First-principles data

formula	symmetry	measured	theory	result
MgGe2Sb2S2	P-3m1	-	r2SCAN+rVV10	mass per unit volume 4.39 g/cc; cohesive energy of the solid 3.61 eV atom⁻¹
Y2PdAl	Fm-3m, no. 225	-	PBEsol	mass per unit volume 5.84 g/cc; total density of states (TDOS) at E_F 0.77 per eV per atom
Ir2ZnAl	P4/mmm, no. 123	-	r2SCAN	mass per unit volume 14.72 g/cc; energy above the convex hull of competing phases 25 meV per atom; cohesive energy of the solid 5.47 eV atom⁻¹; total density of states (TDOS) at E_F 0.23 per eV per atom
PdAu2	C2/m, no. 12	-	r2SCAN	mass per unit volume 16.59 g/cc; energy above the convex hull of competing phases 5 meV per atom; total density of states (TDOS) at E_F 0.31 per eV per atom
Sb2Te3	C2/m	Sb2Te3 (R-3m): density 6.44 g/cm³ (298 K)	rev-vdW-DF2	mass per unit volume 6.30 g/cc; energy above the convex hull of competing phases -17 meV per atom
K2NiS2	Ibam	-	r2SCAN+rVV10	mass per unit volume 2.68 g/cc; energy above the convex hull of competing phases 40 meV per atom; cohesive energy of the solid 3.58 eV atom⁻¹
perite PbBiO2Cl	-	density 8.16 g/cm³ (perite)	r2SCAN	mass per unit volume 8.13 g/cc; energy above the convex hull of competing phases -65 meV per atom; cohesive energy of the solid 3.85 eV atom⁻¹
Rb2BaO2	P-3m1, no. 164	-	r2SCAN+rVV10	mass per unit volume 4.67 g/cc; energy above the convex hull of competing phases 48 meV per atom; cohesive energy of the solid 3.68 eV atom⁻¹
BaPd2	P6_3/mmc, no. 194	-	r2SCAN	mass per unit volume 8.94 g/cc; energy above the convex hull of competing phases 49 meV per atom; cohesive energy of the solid 4.01 eV atom⁻¹; total density of states (TDOS) at E_F 0.10 per eV per atom
BaCd2Pb2	I4/mmm, no. 139	-	r2SCAN	mass per unit volume 8.14 g/cc; energy above the convex hull of competing phases 31 meV per atom; cohesive energy of the solid 2.35 eV atom⁻¹; total density of states (TDOS) at E_F 0.52 per eV per atom
kesterite Cu2CdGeS4	I-4	Cu2CdGeS4 (orthorhombic, Pmn21): density 4.6067 g/cm³ (X-ray density)	r2SCAN	mass per unit volume 4.61 g/cc; energy above the convex hull of competing phases 14 meV per atom; cohesive energy of the solid 3.56 eV atom⁻¹
CeInNSe2	P4/nmm, no. 129	-	r2SCAN	mass per unit volume 6.47 g/cc; energy above the convex hull of competing phases 31 meV per atom; cohesive energy of the solid 4.52 eV atom⁻¹
NaSnAs	P6_3mc, no. 186	-	r2SCAN	mass per unit volume 4.38 g/cc; energy above the convex hull of competing phases -26 meV per atom; cohesive energy of the solid 2.82 eV atom⁻¹
YAuO2	R-3m, no. 166	-	r2SCAN+rVV10	mass per unit volume 8.09 g/cc; energy above the convex hull of competing phases 90 meV per atom; cohesive energy of the solid 5.92 eV atom⁻¹
WRe2Al	Fm-3m, no. 225	-	r2SCAN	mass per unit volume 16.38 g/cc; energy above the convex hull of competing phases 47 meV per atom; total density of states (TDOS) at E_F 0.47 per eV per atom
CaYAlO4 (calcium yttrium aluminate)	I4mm, no. 107	-	r2SCAN+rVV10	mass per unit volume 4.71 g/cc; energy above the convex hull of competing phases 16 meV per atom; cohesive energy of the solid 6.67 eV atom⁻¹